crystal, symmetry, functional, bulk modulus B [GPa]
Ca2Cu2Sn, C2/c, DFT (r2SCAN), 56
Ag2TeO3, "P21/c, no. 14", DFT (r2SCAN), 38